Calculated properties

| crystal | space group | case | theory | result |
|---|---|---|---|---|
| SrRu2O6 | P-31m | O 1s core level, reference: IrO2, in space group 136 | DFT-r2SCAN | binding energy from the valence band top 528.59 eV; binding energy shift -1.41 eV; initial state part of the shift -1.83 eV; screening part of the shift 0.42 eV |
| Cs$_{3}$AlTe$_{3}$ | No. 14 | evaluated at temperature T = 300 K | r2SCAN+rVV10 | lattice thermal conductivity 0.23 W/(m K); isotopically pure lattice thermal conductivity 0.23 W/(m K); lattice thermal conductivity in 100 nm grains 0.22 W/(m K); lattice thermal diffusivity 0.26 mm²/s; isochoric heat capacity 0.91 MJ/(m³ K); heat capacity weighted anharmonic linewidth percent of frequency 6.2 |
| Cd$_{2}$Si$_{2}$AsP$_{3}$ | No. 5 | n-type carriers | r2SCAN + spin-orbit coupling | highest power factor over relaxation time (300 K) 7.0 ×10¹⁰ W/(m K² s); highest power factor over relaxation time (600 K) 26 ×10¹⁰ W/(m K² s); highest power factor over relaxation time (900 K) 54 ×10¹⁰ W/(m K² s) |
| Sr$_{3}$Ti$_{2}$O$_{5}$F$_{4}$ | No. 139 | - | DFT-r2SCAN | bulk modulus 113 GPa |
| AgInGa$_{4}$Te$_{8}$ | No. 5 | - | r2SCAN+rVV10 | rms displacement along one axis at 0 K (Ag) 0.050 Å; rms displacement along one axis at 0 K (In) 0.043 Å; rms displacement along one axis at 0 K (Ga) 0.047 Å; rms displacement along one axis at 0 K (Te) 0.042 Å |
| CaZn$_{2}$Ti$_{2}$O$_{7}$ | No. 44 | - | DFT-HSE06 | electronic permittivity 4.14; refractive index 2.03; birefringence 0.142; reflectance below the gap 0.116; electronic polarisability 17.2 Å³ per formula unit |
| Y2MnSe4 | Fd-3m | - | r2SCAN+rVV10 and PBEsol+U | static dielectric constant 13.7 |
| BaZnGa$_{6}$ | No. 123 | - | DFT-r2SCAN | superconducting temperature at other mu star (0.10) 1.1 K; superconducting temperature at other mu star (0.16) 0.28 K |